Simulation summary

HSE06, with a core hole and no reference run on trigonal Ba₈Al₁₆O₃₁ (space group P312, trigonal), element: O finished: mean O 1s BE (HSE06 with a core hole) = 529.30 eV